Calculations on a 2D sheet of HfZrSeS$_{3}$O$_{2}$ with SevenNet-0 (machine-learned potential) (remark: doubtful: the cell and its end members may not have kept one structure) yield an energy of mixing from HfZrSeS5 and HfZrSeO5 as such sheets of 171.5 meV/atom.